Calculated properties

[DFT (PBEsol)] Ga3AsSb2 in P3m1, H_i^{0}, 24-atom host supercell, chemical potentials taken from the elemental phases: defect formation energy = 1.2 eV
[DFT (LDA)] In2PSb in P3m1, neutral P-on-Sb antisite, 36-atom cell, from the pure elements (remark: doubtful: it includes the strain energy of another functional's geometry): defect formation energy = -0.2 eV
[TPSS] TiSi in Cmmm, Si_Ti^{0}, 32-site supercell, μ_Ti at the Ti-rich limit (remark: doubtful: it includes the strain energy of another functional's geometry): defect formation energy = 2.5 eV
[PW91] NaCl-type CaTe, Vac_Ca^{0}, 32-site supercell, μ_Te at the Te-rich limit: defect formation energy = 2.0 eV
[PET-OMat-S (machine-learned potential)] Cd6S3SeTe2 in P3m1, neutral S vacancy (site 3 of 3), 36-atom cell, from the pure elements: defect formation energy = 2.4 eV
[PET-MAD-S 1.6 (machine-learned potential)] ordered Ta0.25Nb0.75C in Pm-3m, Vac_Nb^{0}, 32-atom host supercell, chemical potentials taken from the elemental phases: defect formation energy = 4.0 eV
[DFT (r2SCAN)] zinc-blende ZnS in F-43m, Vac_S^{0}, 32-site supercell, μ_Zn at the Zn-rich limit: defect formation energy = 2.2 eV
[DFT (r2SCAN)] SrZrPd2Sb2 in R3m, neutral Sb interstitial, 24-atom cell, from the pure elements (remark: doubtful: it includes the strain energy of another functional's geometry): defect formation energy = 3.5 eV
[PBE+D4] Cd3SeTe2 in P3m1, Vac_Te^{0} (site 4 of 4), 36-atom host supercell, chemical potentials taken from the elemental phases (remark: doubtful: it includes the strain energy of another functional's geometry): defect formation energy = 2.2 eV
[BLYP] ZnTe in Imm2, Vac_Zn^{0}, Te-rich chemical potentials, 32 atoms per supercell, biaxial ε_∥ = -3% in (110) (remark: doubtful: it includes the strain energy of another functional's geometry): defect formation energy = 0.7 eV
[DFT (LDA)] ordered Mg0.25Zn0.75O in P3m1, Vac_Mg^{0}, 32-atom host supercell, chemical potentials taken from the elemental phases: defect formation energy = 8.7 eV
[DFT (PBEsol)] löllingite-type RuAs2, As_Ru^{0}, 24-site supercell, μ_Ru at the Ru-rich limit: defect formation energy = 4.5 eV